According to r2SCAN on a learned potential's geometries, one carbon atom introduced into the amorphous W2C structure (mean over cells) (remark: an unconverged hop may be higher; exchange with the host's own atoms wasn't searched, and may be easier; a learned potential made the glass) has an average hopping distance along the lowest-barrier endless path of 1.4 Å.
According to r2SCAN on a learned potential's geometries, one carbon atom introduced into the amorphous WN structure (mean over cells) (remark: a lower path may have been missed; an unconverged hop may be higher; a learned potential made the glass) has an average hopping distance along the lowest-barrier endless path of 1.1 Å.